| compound | space group | functional | theoretical band gap [eV] |
|---|---|---|---|
| intermetallic ZrNbMn2 | No. 123 | DFT-PBEsol | 0.0 |